Formula, Space group, Case, Functional, Remark, Result
InAlTe₃, R3m, -, rVV10, -, electronic DOS in a window of about ±0.2 eV centered on the Fermi energy 0.286 states/eV per atom
Nb3TeCl7, -, "neutral Cl vacancy (site 2 of 3) in a sheet, 33-atom cell", DFT (r2SCAN), -, net spin magnetization integrated over the cell 1 μB; maximum local spin moment 0.157 μB
Ag₂Al₂Se₃Te, C2, "substitutional Sb on the Te site (SbTe), 1 in 4", hybrid DFT (HSE06), -, calculated largest energy gap near the Fermi level 0.923 eV; calculated ε(lowest unoccupied) − ε(highest occupied) 0.902 eV; net spin magnetization integrated over the cell 1 μB; maximum local spin moment 0.420 μB
Ga3Al3N5P, Pm, "neutral Ga vacancy (site 2 of 3), 24-atom cell, from the pure elements", vdW-DF-cx, doubtful: it includes the strain energy of another functional's geometry, E_form 1.84 eV